{"compound": "wurtzite AlN", "space_group": "P63mc", "system": "Se on N's site, charge 0, spin 1/2, about Cs symmetry, nucleus: Al with 4 N at 1.86 to 1.90 Å, 4.96 Å from the atom with the most spin, mean of 2 alike", "method": "r²SCAN on HSE06 geometries", "remark": "the isotropic part lacks core polarization", "a_iso(²⁷Al) [MHz]": 41.6, "²⁷Al anisotropic hyperfine constant b (A∥ = a + 2b) [MHz]": 1.53}